Task: estimate the HSE result for PbCd$_3$Si$_2$O$_9$ (#14).
Answer: computed band gap 2.63 eV

Task: estimate the r²SCAN result for Ta$_2$CS (0001) (#194).
Answer: work function 5.20 eV

Q: What does an optimally tuned hybrid (PBE-based) give for RbCuHfS$_3$ (#63)?
A: The tuned share of exact exchange at short range is 30.0 % and the spread of the Wannier function that it's tuned on is 2.34 Å².

Q: What does r²SCAN give for ordered Fe$_3$Sn$_{0.5}$Ge$_{0.5}$ (#187)?
A: The largest atomic moment is 2.75 μB, the magnetisation is 1.73 T, the size of the spin polarisation at Fermi level is 31 % and the lead of parallel spins over the best other order is 59 meV per magnetic atom.

Task: estimate the HSE result for Cu$_2$SiTe$_3$ (#9).
Answer: computed least direct gap 1.00 eV and computed band gap with spin-orbit coupling 0.67 eV

Task: estimate the r²SCAN result for Nb$_9$As$_4$S$_8$ (0001) (#189).
Answer: surface energy 0.27 J/m2

Task: estimate the a hydrogen-like model (on r²SCAN's band mass) result for substitutional strontium on the sodium site in α-NaAlO$_2$ (#166) (remark: a hydrogen-like estimate).
Answer: defect's donor level, below the conduction-band bottom 0.09 eV and defect's deepest level, from the nearer band edge 0.09 eV

Task: estimate the r²SCANh result for Sc$_2$Hf$_3$Co$_3$Cu$_2$Sn$_2$Sb$_3$ (#44).
Answer: net magnetic moment 0.00 μB/atom

Task: estimate the r²SCAN+rVV10 result for Ba$_2$In$_2$Te$_3$ (#166).
Answer: net magnetic moment 0.00 μB/atom

Q: What does r²SCAN give for Ta$_3$Sn$_2$C$_2$ (#166)?
A: The volume is 17.0 Å³/atom.

Task: estimate the r²SCAN result for Sr$_5$Ge$_2$ (510) (#15).
Answer: surface energy 0.56 J/m2

Q: What does r²SCAN give for Rb3LaIrO6 (C2)?
A: The formation energy is -1.71 eV/atom.

Task: estimate the band alignment in G0W0 (on r²SCAN's bands) result for the (100) surface of Bi(TeO3)I (P21/c).
Answer: ionisation energy by G0W0 7.56 eV and electron affinity by G0W0 at the most stable face 3.61 eV

Q: What does HSE give for Al$_5$O$_6$(AsO$_4$) (#31)?
A: The computed band gap is 5.83 eV.

Q: What does r²SCAN give for TaIrB (210) (#62)?
A: The surface energy is 2.45 J/m2.

Q: What does r²SCAN0 give for LiMg$_7$(IO$_4$)(SO$_4$)$_7$ (#1)?
A: The net magnetic moment is 0.00 μB/atom.

Task: estimate the HSE result for LiPbZnTaO$_6$ (#146).
Answer: computed band gap 3.46 eV

Task: estimate the r²SCAN+rVV10 result for Cs$_3$Ba$_2$Ca$_8$Ge$_4$As$_2$ (#139).
Answer: share of the equilibrium shape on its main form of face 75 % and elongation of the equilibrium shape 1

Q: What does HSE06+D3 give for In(SeO$_4$)(OH) (#14)?
A: The computed least direct gap is 4.67 eV, the computed band gap with spin-orbit coupling is 4.53 eV, the density is 4.81 g/cm³ and the energy above competing phases is 30 meV/atom.

Task: estimate the r²SCAN result for KLu2CuS4 (Cmcm).
Answer: formation energy -1.87 eV/atom

Q: What does r²SCAN+rVV10 give for KBa$_3$(CN$_2$)(N$_3$)F$_4$ (#67)?
A: The net magnetic moment is 0.00 μB/atom.

Q: What does r²SCAN give for VIr3 (Pm-3m)?
A: The computed band gap is 0.00 eV.

Task: estimate the r²SCAN result for CsHf$_2$Ir$_8$Sb$_2$ (#123).
Answer: density 14.41 g/cm³, energy above competing phases 34 meV/atom, cohesive energy 6.45 eV/atom and states at Fermi level 0.70 per eV per atom

Q: What does r²SCAN give for the (321) surface of Mg17Ga12 (I-43m)?
A: The surface energy is 0.71 J/m2.